Calculations on Cu2CdSnTe3S (space group Cm) with HSE06 + spin-orbit coupling yield a undoped conductivity over relaxation time (best conducting, 300 K) of 7.9e-06 ×10¹⁸ per Ω m s, a undoped conductivity over relaxation time (best conducting, 600 K) of 0.0099 ×10¹⁸ per Ω m s, a undoped conductivity over relaxation time (best conducting, 900 K) of 0.14 ×10¹⁸ per Ω m s, a undoped conductivity over relaxation time (second, 300 K) of 6e-06 ×10¹⁸ per Ω m s, a undoped conductivity over relaxation time (second, 600 K) of 0.0079 ×10¹⁸ per Ω m s and a undoped conductivity over relaxation time (second, 900 K) of 0.11 ×10¹⁸ per Ω m s.